First-principles data

[MACE-MPA-0 (machine-learned potential)] Al1 Ti1 [P-6m2, hexagonal], -1% (0001) biaxial strain: minimum optical phonon frequency ω_min at the Γ point (imaginary modes negative) = 157.1 cm^-1
[B3LYP] CaMg2Bi2 [P-3m1], -3% uniaxial strain along [11-20]: calculated minimum direct energy gap = 1.802 eV
[DFT-PBE] Ag1 Pt1 [P-6m2, hexagonal], +2.25% axial strain along [0001] at fixed cross-section: calculated electronic band gap = 0.00 eV
[DFT (LDA)] O2 Ti1 [Fd-3m, cubic], +2.25% equibiaxial strain in (001), other strain components zero: minimum optical phonon frequency ω_min at the Γ point (imaginary modes negative) = 120.5 cm^-1, mean high-frequency relative permittivity = 3.287, orientationally averaged refractive index in the long-wavelength limit = 1.813, ne − no = -0.022; vs experiment: unstrained O2 Ti1 (anatase, I41/amd): refractive index 2.55 (powder); unstrained O2 Ti1 (rutile, P42/mnm): electronic permittivity 7 (single crystal, direction not clearly stated), size of the birefringence 0.287 (at 589 nm)
[DFT-PBE] Ge1 Sb2 Se4 [I-4m2, tetragonal], pressure: 1.5 GPa: V/N = 26.3 Å^3/atom
[DFT-PBEsol] N2 W1 Zr1 [P4/mmm, tetragonal], pressure: 1.5 GPa: cell parameter a = 3.118 Å, unit cell dimension c = 4.407 Å, mass per unit volume = 11.75 g/cm3, average distance from each atom to its closest neighbor = 2.203 Å, minimum first-shell coordination distance d_min of W = 2.203 Å, maximum distance from W to its first-shell neighbors = 2.204 Å
[DFT-PBEsol] γ-Y2Si2O7 [P21/c], -2.25% biaxial strain in the (001) plane, other dimensions held: electron effective mass m* = 0.51 m0
[CHGNet 0.3.0 (machine-learned potential)] Al1 In1 P1 Sb1 [R3m, rhombohedral], +2% (0001) biaxial strain (remark: doubtful: it relaxed to a cell whose proportions differ from the given one's by over 8%): ΔE vs. the undeformed cell = 2.801 meV atom⁻¹, avg. in-plane stress (+ = tension) = 0.753 GPa
[SevenNet-0+D3(BJ) (machine-learned potential)] O6 Si2 Zr1 [C222, orthorhombic], +2.4% (001) biaxial strain: ΔE vs. the undeformed cell = 5.741 meV atom⁻¹, avg. in-plane stress (+ = tension) = 2.261 GPa
[DFT-PBE] As1 Nb2 P1 [Cm, monoclinic], under uniaxial strain of +1% in the [100] direction: ΔE vs. the undeformed cell = 0.962 meV atom⁻¹, uniaxial stress σ (positive in tension) = 1.989 GPa
[RPBE] S4 Sn1 Ti1, two-dimensional (2D) nanosheet (remark: doubtful: the gap is so narrow that the bands may be crossed or inverted): calculated minimum direct energy gap = 0.763 eV
[DFT-PBEsol] Bi2 Ga1 O6 Sc1 [R-3, rhombohedral], cell parameters taken from ScBi2AlO6: calculated minimum direct energy gap = 2.584 eV